Calculated properties

TiTaMoMn (space group F-43m, #216)
functional: DFT-r2SCAN
net magnetic moment: 0.00 μB/atom

NiPt₄Zn₅ (space group P4/mmm, #123)
functional: DFT-r2SCAN
reflectance (450 nm): 51 %
reflectance (550 nm): 58 %
reflectance (633 nm): 61 %
reflectance (650 nm): 61 %

Pd₅Cu₅Au₂ (space group C2/m, #12)
functional: DFT-r2SCAN
absorption of a small sphere in water (400 to 700 nm): 20 μm²/μm³
absorption of a small sphere in water (700 to 1350 nm): 4.7 μm²/μm³

Ba₂CePuO₆ (space group P2₁/c, #14)
functional: r²SCAN+U
calculated least direct gap: 1.56 eV
calculated band gap with spin-orbit coupling: 1.37 eV

rock-salt PrN (space group Fm-3m)
functional: DFT-r2SCAN
bulk modulus: 142 GPa

V₃O₂Te₄ (space group C2/m, #12)
functional: r²SCAN+rVV10
net magnetic moment: 0.60 μB/atom

Y₈Pt₃AsTe₄ (space group R-3m, #166)
functional: r²SCAN+rVV10
colour CIELAB (L*): 61
colour CIELAB (a*): -6
colour CIELAB (b*): -10
colour CIELAB (C*): 12

Zr2AuN (space group Cmcm)
functional: DFT-r2SCAN
mean Bader basin volume (Zr): 13.9 Å³
mean Bader basin volume (Au): 24.0 Å³
mean Bader basin volume (N): 12.3 Å³

YFe4Si (space group Cmmm)
functional: DFT-r2SCAN
formation energy: -0.24 eV/atom

Sm₂Te₃ (space group Pnma, #62)
functional: r²SCAN+rVV10
distance to the next valence band: 0.24 eV

AuZnAl₄ (space group P4/mmm, #123)
functional: DFT-r2SCAN
elastic constant (C11): 163 GPa
elastic constant (C12): 53.4 GPa
elastic constant (C13): 78.3 GPa
elastic constant (C33): 146 GPa
elastic constant (C44): 73.0 GPa
elastic constant (C66): 36.6 GPa

LiMgSbO₄ (space group Imma, #74)
functional: DFT-r2SCAN
mean electron effective mass: 0.42 m_e